Computed values

| Crystal | Symmetry | System | Method | Remark | Result |
|---|---|---|---|---|---|
| Ge3Ga3Sb3SeS2 | No. 157 | - | rVV10 | - | formation energy -0.25 eV atom⁻¹ |
| Ga3InPSb3 | No. 156 | - | DFT (r2SCAN) | - | mass per unit volume 5.307 g/cm³; average nearest-neighbour interatomic distance 2.606 Å; a 4.282 Å; lattice parameter c 14.19 Å; ⟨d⟩ from the Sb site to its 4 NNs 2.668 Å |
| NiRhHg3Mg | No. 12 | at 4 GPa | hybrid DFT (HSE06) | - | average volume per atom 19.2 Å3/atom |
| LuCaS2 | No. 123 | - | PET-OMAD-S (machine-learned potential) | - | B0 74 GPa |
| CuHg2AlS4 | I-42m | - | DFT-PBEsol | - | formation energy -0.51 eV atom⁻¹ |
| PdY2Te | No. 166 | - | DFT (LDA) | doubtful: it includes the strain energy of another functional's geometry | formation energy -1.06 eV atom⁻¹ |
| Re3S5Te | No. 8 | - | rVV10 | - | average volume per atom 19.4 Å3/atom |
| TaSi | No. 71 | - | optB88-vdW | - | mean density of states in a window of roughly ±0.2 eV centred on EF 0.208 states/eV per atom; avg. Fermi velocity vF 3.591 10⁵ m/s |
| CdAg2GeSe2Te2 | No. 5 | +1% uniaxial strain along [010] | PET-MAD-S 1.6 (machine-learned potential) | without LO-TO splitting | maximum zone-center phonon frequency (no LO-TO splitting) 245 cm^-1 |
| Zn2Au4YLa5 | No. 107 | - | hybrid DFT (HSE06) | - | calculated Eg 0.00 eV |
| Cu2CaS2 | No. 164 | - | DFT (r2SCAN) | without LO-TO splitting | maximum zone-center phonon frequency (no LO-TO splitting) 308 cm^-1 |
| Ga5Sb3Te3 | No. 25 | - | DFT (r2SCAN) | - | hole eff. mass (directional harmonic avg.) 0.349 m₀ |
| α-zirconium | - | - | DFT-PBEsol | - | mean density of states in a window of roughly ±0.4 eV centred on EF 1.188 states/eV per atom; direction-averaged Drude plasma frequency 4.171 eV; basal-plane Drude plasma energy ħω_p 3.991 eV; c-axis Drude plasma frequency 4.508 eV; product of resistivity and electron mean free path, averaged over directions 12.40 10⁻¹⁶ Ω m²; bulk resistivity × MFP, basal plane 14.79 10⁻¹⁶ Ω m² |
| Sn2InAg | No. 25 | - | DFT-PBEsol | - | lowest optical phonon frequency at Γ (imaginary shown as negative) 31.81 cm^-1 |
| CdIr2Ge2 | I4/mmm | - | hybrid DFT (HSE06) | - | calculated Eg 0.00 eV |
| Ti4Si2CN | No. 164 | - | r²SCAN+SOC | - | formation energy -1.11 eV atom⁻¹ |